DFT results

actinium zinc titanium oxide (Ac2ZnTiO6) [No. 225] / r2SCAN meta-GGA / total magnetic moment per atom: 0.0 μ_B/atom
NaVCl3 [Cmcm] / r2SCAN+U / total magnetic moment per atom: 0.0 μ_B/atom
MgH2SO4F2 [P21/c] / r2SCAN+rVV10 / total magnetic moment per atom: 0.0 μ_B/atom
CsLa2I4Cl [I4/mcm] / HSE06+D3 / total magnetic moment per atom: 0.0 μ_B/atom